DFT results

## Sr2MgS3 in P6_3/mmc
r²SCAN+rVV10 results
formation energy: -2.04 eV per atom

## Ag2CuO(SeO3) in P-1
r²SCAN+rVV10 results
formation energy: -0.60 eV per atom

## Lu4O5 in C2
r2SCAN results
formation energy: -3.51 eV per atom

## Bi2SiTe5 in P-1
r²SCAN+rVV10 results
formation energy: -0.20 eV per atom

## Nb3As4 in C2/m
r²SCAN+rVV10 results
formation energy: -0.72 eV per atom

## Ca3MgSn2 in Immm, without spin polarization
r2SCAN results
formation energy: -0.56 eV per atom

## Ca4O3 in Pm-3m
r2SCAN results
formation energy: -2.64 eV per atom

## BaAg3P in Cmcm
r2SCAN results
formation energy: -0.49 eV per atom

## FeRu2Pd in P-6m2
r2SCAN results
formation energy: 0.17 eV per atom

## Ag3SbO3 in C2/m
r²SCAN+rVV10 results
formation energy: -0.83 eV per atom

## La5Ni3Fe3O18 in Cm
r²SCAN+U results
formation energy: -2.36 eV per atom

## Ba7Mo4Tc4O24 in P-43m
r2SCAN results
formation energy: -2.48 eV per atom

## Ta3N2 in C2/m
r2SCAN results
formation energy: -0.96 eV per atom

## CuBi in R-3m
optB86b-vdW results
formation energy: 0.11 eV per atom

## RuAl2Sn4 in I4/mmm
r2SCAN results
formation energy: -0.17 eV per atom

## Cr2Si in Cmcm
r2SCAN results
formation energy: -0.13 eV per atom

## Ba3FeTiN4 in P2/c
r2SCAN results
formation energy: -0.89 eV per atom

## NdVSbO in P4/nmm
r2SCAN results
formation energy: -1.83 eV per atom

## LaYMo2N6 in P4_2/mnm
r2SCAN results
formation energy: -0.96 eV per atom

## scandium(III) oxide in R-3
r2SCAN results
formation energy: -3.83 eV per atom
lab value: Sc2O3 (Ia-3): formation enthalpy -1906.7 kJ/mol, or -3.9523 eV/atom (298 K)

## MgGe2As2 in I4_1/amd
r²SCAN+rVV10 results
formation energy: -0.22 eV per atom

## Cd2Ga3P3Se2 in P2_1
r²SCAN+rVV10 results
formation energy: -0.54 eV per atom

## CrSi3 in C2/m
r2SCAN results
formation energy: -0.10 eV per atom

## KScO2 in R-3m
r2SCAN results
formation energy: -3.02 eV per atom

## V5Tc5O24 in P1
HSE06 results
formation energy: -1.88 eV per atom

## Cu2C in P2_1/m
r2SCAN results
formation energy: 0.53 eV per atom

## MoRu2Cu in Fm-3m
r2SCAN results
formation energy: 0.12 eV per atom

## AgSbTe3 in C2/m
r²SCAN+rVV10 results
formation energy: -0.08 eV per atom

## Sr2SnC3 in P21/m
r²SCAN+rVV10 results
formation energy: -0.35 eV per atom

## BeGa2GeN4 in Pmn21
r2SCAN results
formation energy: -0.69 eV per atom

## Mg2WFe in P4/nmm
r2SCAN results
formation energy: 0.06 eV per atom

## BiCuInSe4 in R-3m
r²SCAN+rVV10 results
formation energy: -0.43 eV per atom